We ran HSE06@PBE on GaAlS₃ (Cm, monoclinic) and found that its theoretical smallest valence-to-conduction band gap at the same k-point is 2.346 eV.
When Sc₂Ge₂Se₅ (P-3m1, trigonal) is calculated with DFT-HSE06, the theoretical smallest valence-to-conduction band gap at the same k-point is 1.181 eV.